With r2SCAN meta-GGA, we obtain for Zr6IrCu5 (space group Cmmm) an absolute local spin moment on Zr including SOC of 0.14 Bohr magnetons and a total spin magnetic moment with spin-orbit coupling of 1.65 μB per formula unit.
With r2SCAN meta-GGA, we obtain for K2NaPuO5 (space group Immm) an absolute local spin moment on Pu including SOC of 1.01 Bohr magnetons.